{"compound": "Sr2RhTaO6", "space_group": "I4/m", "method": "r2SCAN+rVV10", "V/N [A^3/atom]": 12.4}
{"compound": "aluminum tantalate", "space_group": "P2/c", "method": "DFT-r2SCAN", "formation energy per atom [eV per atom]": -3.20}
{"compound": "Mn₂OCl₂", "space_group": "F222", "method": "DFT-r2SCAN", "maximum on-site magnetic moment [Bohr magnetons]": 3.90, "magnetic polarization J [T]": 0.00, "energy of the lowest non-ferromagnetic order relative to the ferromagnetic state [meV per magnetic atom]": -192}
{"compound": "half-Heusler ZrPdGe", "space_group": "F4̄3m", "method": "DFT-r2SCAN", "crystal density [g/cm3]": 7.78, "E_compound − E_competing phases [meV/atom]": 98, "cohesive energy per atom [eV per atom]": 5.41}